Calculated properties

Calculations on La5Zn2Te [I4/mcm] with r2SCAN yield an electric field gradient Vzz at Zn of -4.09 ×10²¹ V/m², a zinc electric field gradient (EFG) asymmetry parameter of 0.37, a Zn quadrupolar coupling constant CQ (absolute value) of 12.1 MHz, a Zn NQR frequency ν_NQR (highest line) of 3.53 MHz, an electric field gradient Vzz at Te of -12.7 ×10²¹ V/m² and a tellurium electric field gradient (EFG) asymmetry parameter of 0.00.